DFT results

a t-Hf$_{0.5}$Zr$_{0.5}$O$_{2}$ (112) slab in vacuum (P42/nmc, 6 cation layers) (indices defined for lattice constants 3.6, 3.6, 5.2 Å, hafnium and zirconium occupying alternate planes, nothing adsorbed) was studied in LDA on r2SCAN+rVV10 geometries (remark: not checked against measurements; the film left that phase as it relaxed, and what it became depends on the search), where its surface excess energy per unit area relative to the parent crystal, averaged over both sides equals 1.657 J/m², its energy with respect to the bulk monoclinic (P21/c) phase equals 716.9 meV per cation and its absolute vacuum-level difference between the two surfaces equals 0.00 eV.

an isolated slab with 4 metal-atom layers built from bulk ferroelectric Pca21 HfO$_{2}$ in the (001) orientation (bulk polarization along c, 1×2 supercell, transfer of 1 O²⁻ per 52 Å² cell to the positive termination from the negative one, polarity assigned as cleaved) was studied in HSE06 on r2SCAN+rVV10 geometries (remark: not checked against measurements; the film left that phase as it relaxed, and what it became depends on the search), where its surface excess energy per unit area relative to the parent crystal, averaged over both sides equals 1.527 J/m², its energy with respect to the bulk monoclinic (P21/c) phase equals 696.8 meV per cation and its vacuum level (VL) offset of the +P face with respect to the −P face equals 0.30 eV.

Within r2SCAN+rVV10, an isolated slab with 6 metal-atom layers built from bulk ferroelectric Pca21 ZrO$_{2}$ in the (001) orientation (c as the polar axis, O exchanged for F on the negative surface and F⁻ adsorbed on the positive surface, 3 of each per 1×2 cell of area 53 Å²) (remark: not checked against measurements; includes the effect of the field from its faces' net charge) is found to have an area-normalized excess energy ΔE/2A (average of both faces, relative to the crystal and free HF and H$_{2}$O at 0 K) of 0.609 J/m² and an energy measured from bulk monoclinic (P21/c) and reservoirs of free HF and H$_{2}$O at 0 K of 203.8 meV per cation.